DFT results

With DFT-r2SCAN, we obtain for the B27 FeB(001) surface (film thickness 7.9 Å) a mean density of states in a window of roughly ±0.2 eV centred on E_F of 0.437 states/eV per atom, a near-E_F spin polarization of -37.36 % and a largest local magnetic moment (spin contribution) of 2.488 Bohr magnetons.
With BLYP, we obtain for a (001)-cut slab of C1 Ta1 (t ≈ 11 Å, outermost Ta atoms replaced with Zr) a mean density of states in a window of roughly ±0.2 eV centred on E_F of 0.338 states/eV per atom.
With WC, we obtain for the alpha-Gd(0001) surface (film thickness 8.7 Å) (remark: doubtful) a mean density of states in a window of roughly ±0.2 eV centred on E_F of 3.329 states/eV per atom and a near-E_F spin polarization of -27.40 %.
With RPBE, we obtain for the Ge1 Pd2 Si1(100) surface (space group P2_1, no. 4) (film thickness 9.9 Å) a mean density of states in a window of roughly ±0.2 eV centred on E_F of 0.344 states/eV per atom.
With vdW-DF-C09, we obtain for MnGaAlSe4 (space group R3m) a mean density of states in a window of roughly ±0.2 eV centred on E_F of 0.237 states/eV per atom, a near-E_F spin polarization of 19.37 % and a largest local magnetic moment (spin contribution) of 4.301 Bohr magnetons.
With DFT-r2SCAN, we obtain for Fe1 La1 Si1 (space group P4/nmm, no. 129) a mean density of states in a window of roughly ±0.2 eV centred on E_F of 0.884 states/eV per atom.
With DFT (LDA), we obtain for the Al2 Co1 Ru1(110) surface (space group P4/mmm, no. 123) (film thickness 4.1 Å) a mean density of states in a window of roughly ±0.2 eV centred on E_F of 1.479 states/eV per atom.
Calculations on a two-dimensional (2D) nanosheet of Mo1 Te4 W1 (space group Pmn2_1, no. 31) (layer count 1) with DFT (LDA) yield a mean density of states in a window of roughly ±0.2 eV centred on E_F of 0.205 states/eV per atom.
With DFT (LDA), we obtain for tetragonal rutile VO2 a mean density of states in a window of roughly ±0.2 eV centred on E_F of 0.540 states/eV per atom, a near-E_F spin polarization of 85.37 % and a largest local magnetic moment (spin contribution) of 1.110 Bohr magnetons.
Calculations on the (100) surface of TiCd (space group P4/nmm) (5.7 Å film) with DFT-r2SCAN yield a mean density of states in a window of roughly ±0.2 eV centred on E_F of 1.046 states/eV per atom.
With DFT-PBEsol, we obtain for the (110) surface of AuIn2 (space group Fm-3m) (11.6 Å film) (remark: doubtful) a mean density of states in a window of roughly ±0.2 eV centred on E_F of 0.403 states/eV per atom.
With DFT (LDA), we obtain for the P1 Sn1 Sr1(100) surface (space group P4/nmm, no. 129) (film thickness 6.5 Å) a mean density of states in a window of roughly ±0.2 eV centred on E_F of 0.243 states/eV per atom.